Simulation summary

Within DFT-PBEsol, NiO (nickel oxide) (#166) (-1.2% (112̄0) biaxial strain) is found to have a maximum local spin moment of 1.256 μ_B, an E(ε) − E(0) of 2.630 meV atom⁻¹ and an average in-plane stress (tensile positive) of -3.758 GPa. As measured, unstrained NiO (NaCl type, rhombohedrally distorted, R-3m) has an ordered moment of 1.8 μB (for Ni).
FePt3Pd2 (Pmmm) (on the lattice of FePt3Ni2) was studied in WC, where its maximum local spin moment equals 2.986 μ_B.
Within DFT-PBEsol, HfVO₄ (#7) (remark: doubtful) is found to have a maximum local spin moment of 0.988 μ_B.
MnC2O6 (P21/c) (+1.2% biaxial strain in the (001) plane) was studied in r²SCAN+D3(BJ), where its maximum local spin moment equals 3.000 μ_B, its E(ε) − E(0) equals -0.068 meV atom⁻¹ and its average in-plane stress (tensile positive) equals 0.211 GPa.
CdMnZnTe3 (Imm2) was studied in DFT-PBEsol, where its maximum local spin moment equals 4.214 μ_B.
K6MnO4 (P63mc) was studied in DFT-PBEsol, where its maximum local spin moment equals 3.551 μ_B.
NaTi₄Co₃O₁₂ (#71) was studied in DFT-r2SCAN, where its maximum local spin moment equals 1.990 μ_B.
Within HSEsol, a free-standing 2D crystal of VSSe is found to have a maximum local spin moment of 1.154 μ_B.
La₃TiAl₂O₉ (#123) was studied in DFT-PBEsol (remark: doubtful), where its maximum local spin moment equals 0.462 μ_B.
AgMn3NbO6 (R-3c) was studied in PBE+U, where its maximum local spin moment equals 4.600 μ_B.
CsVI3 (P63/mmc) (spins ferromagnetic) was studied in DFT (LDA), where its maximum local spin moment equals 3.200 μ_B. In experiments on CsVI3 (CsNiCl3 type, P63/mmc), the ordered moment is 1.6 μB (for V, extrapolated to 0 K).
Within PBE+U, Pb₂V₄O₉F₂ (#12) is found to have a maximum local spin moment of 1.020 μ_B.
Within DFT-r2SCAN, SbFe₃F₁₂ (#229) is found to have a maximum local spin moment of 4.290 μ_B.
ZrVS₄ (#7) (ferromagnetic configuration) was studied in B3LYP, where its maximum local spin moment equals 1.258 μ_B.
Within SCAN, Pb2TiTaO6 (P4/mmm) (remark: doubtful) is found to have a maximum local spin moment of 0.534 μ_B.
Within PBE+U, CuNi5O8 (R-3m) is found to have a maximum local spin moment of 2.000 μ_B.